UO2 in Fm-3m, #225 (geometry: r2SCAN+U) was studied in B3LYP, where its calculated least direct gap equals 2.62 eV. Experiment gives it a band gap of 2.1 eV.